Dy6ZnTiO12 [Cm, monoclinic] (gap: HSE06, wavelength: 589, thickness: 500) was studied in r2SCAN with independent particles and HSE06's gap, at 589 nm (remark: 4f levels left out), where its refractive index at 589 nm, if that lies below the direct gap equals 1.98 and its birefringence at 589 nm, if that lies below the direct gap equals 0.035.

Within r2SCAN with independent particles and r2SCANh's gap, at 589 nm, BiScS3 [Pnma, orthorhombic] (gap: own, wavelength: 589, thickness: 500) is found to have a refractive index at 589 nm, if that lies below the direct gap of 3.34 and a birefringence at 589 nm, if that lies below the direct gap of 0.055.

KB3S5 [C2] (gap: HSE06, wavelength: 589, thickness: 500) was studied in r2SCAN with independent particles and HSE06's gap, at 589 nm, where its refractive index at 589 nm, if that lies below the direct gap equals 2.19 and its birefringence at 589 nm, if that lies below the direct gap equals 0.501.

Hf2O3Se [P21, monoclinic] (gap: HSE06, wavelength: 589, thickness: 500) was studied in r2SCAN+rVV10 with independent particles and HSE06's gap, at 589 nm, where its refractive index at 589 nm, if that lies below the direct gap equals 2.47 and its birefringence at 589 nm, if that lies below the direct gap equals 0.112.